First-principles data

| Crystal | Symmetry | Method | Result |
|---|---|---|---|
| LiRhH₃ | Pm-3m, no. 221 | DFT (r2SCAN) | partial DOS of Rh 4d states at E_F per eV and Rh atom 0.39; partial DOS of H 1s states at E_F per eV and H atom 0.050 |
| TiPd₂ | Immm, no. 71 | DFT (r2SCAN) | partial DOS of Ti 3d states at E_F per eV and Ti atom 0.78; partial DOS of Pd 4d states at E_F per eV and Pd atom 0.12 |